{"formula": "Cs2SiH6", "sg": "No. 225", "case": "(110) slab, 11.8 Å thick", "xc": "HISS+SOC", "conduction band minimum below the vacuum level [eV]": 1.6}
{"formula": "Zr2Sn2S7Se", "sg": "No. 156", "case": "Br substituting for S (site 5 of 7), x_Br = 14.3%", "xc": "r2SCAN+D3(BJ)", "lattice constant a [Å]": 3.676, "cell parameter along the c axis [Å]": 24.07, "doped-site bond distance d_avg, averaged over the 3 nearest neighbours [Å]": 2.787, "per-atom volume change ΔV/V_0 [%]": 0.898}